Calculated properties

r2SCAN+rVV10 with PBEsol's Born charges and ε∞ gives a coherent, periodic (111) multilayer of perovskite-phase SrTiO3 and BaTiO3 (3 and 1 cation planes in turn, stress-free, space group Cm, pseudocubic axes a ≤ b ≤ c, single domain at 0 K and fixed strain) (remark: this method missed its lab check; functionals disagree over twofold along one direction; the cell is polar, so this may be a frozen ferroelectric's response; omits the quantum motion that keeps real SrTiO3 non-polar) a static permittivity along a of 220 and a static permittivity along b of 220.